DFT results

Within AM05, Au$_2$La$_3$ in P4/mbm (remark: doubtful: it includes the strain energy of another functional's geometry) is found to have an energy of formation of -0.6 eV/atom.
MnFeGe in P63/mmc (at 3 GPa) was studied in r2SCAN (remark: doubtful), where its volume equals 13 Å³/atom.
Within r²SCAN+SOC, strontium manganese trioxide (SrMnO$_3$) in R$\bar{3}$c (ISPIN = 1) (remark: doubtful: it includes the strain energy of another functional's geometry) is found to have an energy relative to the ferromagnetic start of 1724 meV per Mn atom.
C$_6$HF$_2$N$_3$O$_6$ in C2 (pressurized to 1.5 GPa) was studied in G0W0+BSE, where its binding energy of the lowest direct exciton equals 3.778 eV and its energy of the lowest bright exciton equals 4.372 eV.